DFT results

According to r2SCAN+D3(BJ)-ATM+SOC, SnHgSr₂ (No. 139) has a volume of 31.8 Å^3/atom.
According to DFT (PBE), a neutral Sn monovacancy in Hf₂CSn MAX phase (supercell size: 32 atoms) (remark: doubtful) has a DOS within ~0.4 eV of E_F of 0.414 states/eV per atom.